formula  functional  remark  result
P63/mmc Ru(0001) on F-43m BeTe(110)  r2SCAN+rVV10  -  shortest interatomic distance across the interface 2.26 Å; interface dipole potential 0.991 eV
amorphous SiO2 with a Ga3Ba metal gate  r2SCAN with HSE06 band edges  a learned potential made the glass; doubtful  hole injection barrier 6.43 eV
Fm-3m TiN(100) on Imma SiB3(110)  r2SCAN+rVV10 with HSE06 band edges  this method failed a lab check: a barrier's change between two metals on one substrate  electron injection barrier 1.36 eV; hole injection barrier 0.826 eV
cubic Mo(110)/cubic MgAl2O4(110) stack  r2SCAN+rVV10  this method failed a lab check: work of separation  work of separation (WoS) 1.81 J/m2